Simulation summary

Ti4Al2CN (space group P-3m1), neutral Al vacancy, 32-atom cell by DFT-PBE -> average displacement of first-nearest-neighbor atoms away from the defect site -0.001 Å, largest displacement of a host atom 0.039 Å
NaNCO (space group Cm) by DFT-PBEsol -> hole effective mass (harmonic mean over directions) 2.613 m0
SnBi2Te4 (tin bismuth telluride), substitutional iodine on the tellurium site (I_{Te}) (6-fold site) in a sheet, 25% I by DFT (r2SCAN) (remark: doubtful) -> workfunction 3.94 eV
Li2ZnSi3 (space group P3m1), (11-20) surface, 6.1 Å film by optB86b-vdW -> workfunction 4.51 eV